Calculated properties

Compound & Method & Smallest cross-interface atomic separation [Å] & Interface dipole [eV] \\
\hline
Ag(110)/Na$_2$S(110) junction, coincidence cell 3 & r²SCAN+rVV10 & 2.59 & 1.27 \\